Simulation summary

Crystal & Symmetry & Case & Theory & Remark & ΔH_f [eV atom⁻¹] & lab value \\
\hline
SrHgIn3 & I4mm & - & TM & doubtful: it includes the strain energy of another functional's geometry & -0.34 & - \\
Al4Co5Ge & #123 & - & PET-OMat-S (machine-learned potential) & - & -0.50 & - \\
Cd2Co3 & #123 & - & r2SCAN & - & 0.25 & - \\
CIN & #160 & - & r2SCAN+D3(BJ)+SOC & - & 0.43 & formation enthalpy 39.71 kcal/mol (298 K) \\
Pt4ZrS4Se6 & #156 & - & r2SCAN+D3(BJ) & - & -0.71 & - \\
Ge2AlTaO6 & R-3 & R-3 order with 100% unlike pairs & r2SCAN+rVV10 & doubtful: it includes the strain energy of another functional's geometry & -2.40 & - \\
GaCu2Mn & #225 & initial space group: Fm-3m & HSE06 & doubtful: it includes the strain energy of another functional's geometry & -0.16 & - \\
GaZnCuSe3 & #8 & Cm-type order, 57% pairs of dissimilar atoms & r2SCAN & - & -0.62 & - \\
NbMoSi3C5 & R3m & - & r2SCAN & - & 0.05 & - \\
Mg2YAl & #225 & - & OFR2 & - & -0.07 & - \\
Pt8Li & I4/mmm & - & r2SCAN & - & -0.20 & - \\
CdCs2Si & #63 & - & PBEsol & - & -0.02 & - \\
IrSn & R-3m & - & MS-B86bl & doubtful: it includes the strain energy of another functional's geometry & 0.11 & - \\
Mg2ZrTaN4 & Imma & Imma order with 46% unlike pairs & PET-OMat-S (machine-learned potential) & - & -1.28 & - \\
BaLaNSe & Pca21 & - & MACE-MPA-0 (machine-learned potential) & - & -1.61 & - \\
TlScSe2 & #166 & - & r2SCAN & - & -1.46 & - \\
Rh4FeZr & #216 & - & PBEsol & - & -0.17 & - \\
Al8Ta & #139 & - & SevenNet-0 (machine-learned potential) & - & -0.15 & - \\
Y2CoPt3Si4 & P-4m2 & - & r2SCAN+rVV10 & - & -1.08 & - \\
Al4Co4WNbTi2 & #8 & - & r2SCAN & - & -0.25 & - \\
Re3Ru & #11 & - & vdW-DF-cx & doubtful: it includes the strain energy of another functional's geometry & 0.06 & - \\
C4Br4S3 & P-1 & - & PET-MAD-S 1.6+D3(BJ) (machine-learned potential) & - & 0.06 & - \\
TiZrN2H2 & #99 & - & PBEsol & - & -0.90 & - \\
Hg3SeTe2 & #9 & - & SCAN+rVV10 & doubtful: it includes the strain energy of another functional's geometry & -0.14 & - \\